Simulation summary

At the r2SCAN, for the best-conducting or the mean polarisation level, Li2Sc3O5 [C2/m] shows a ħω at interband Im ε = 1 (best-conducting or mean polarization) of 5.45 eV and an E_pl of the lowest plasmon mode (best-conducting or average polarization) of 2.15 eV.
At the r2SCAN meta-GGA level, LaYSi2 [Cmcm] (remark: the magnetic order is undecided) shows a largest atom-resolved magnetic moment of 0.07 μB, a magnetisation μ_0M of 0.04 T, a spin polarization ratio at the Fermi energy (absolute value) of 27 % and an energy by which FM order is favored over the best competing order of 3 meV per magnetic atom.
As measured, GaAs (F-43m) has a density of 5.32 g/cm³ (zincblende, 300 K) and a cohesive energy of 155.5 kcal/mol (atomization energy per formula unit). At the r2SCAN meta-GGA level, gallium(III) arsenide shows a calculated density of 5.27 g/cm^3, an energy above the lowest-energy combination of other phases of -451 meV atom⁻¹ and a cohesion energy of 3.30 eV/atom.
According to r2SCAN meta-GGA, NbCoP2 [Pnma] has an atomic volume of 13.5 Å³ per atom.